Calculated properties

DFT-PBEsol run on CrB-type SrSi (001), 6.1 Å film (remark: doubtful: it includes the strain energy of another functional's geometry) finished: surface formation energy = 0.90 J m⁻²
MACE-MPA-0 (machine-learned potential) run on Pt2Nb (010) in No. 71, 9.9 Å film finished: surface formation energy = 2.65 J m⁻²